DFT results

Ga$_2$Te$_5$ (gallium telluride) (space group I4/m, No. 87) by DFT (r2SCAN) -> static dielectric constant ε$_0$ 21.6
CsCdTlCl$_6$ (cesium cadmium thallium chloride) (space group P312, No. 149), (0001)-plane biaxial strain: -0.75% by DFT (r2SCAN) -> static dielectric constant ε$_0$ 6.8